First-principles data

TeSe$_{3}$O$_{8}$ (Pm, No. 6)
functional: rev-vdW-DF2
remark: doubtful: the cell and its end members may not have kept one structure
excess enthalpy over a mechanical mixture of Pmc21 SeO$_{2}$ and Pmc21 TeO$_{2}$: 1.247 meV/atom